When Cr on Ga's site at the As core of the perfect 60° dislocation in GaAs in F-43m (Burgers vector 1/2⟨110⟩, line along ⟨110⟩, glide plane (111), core structure: glide set, with a 5/7 ring and a single period, one defect per 16.0 Å of line) is calculated with r2SCAN, the distance from Cr to its nearest atom (at the core, charge 0) is 2.41 Å, the Löwdin charge of Cr (at the core, charge 0) is 0.84 e, the Hirshfeld moment of Cr (at the core, charge 0) is 3.20 μB, the distance of its best site from the core's centre (charge 0) is 2.1 Å and the excess Voronoi volume of its best site in the clean core (charge 0) is -1.8 %.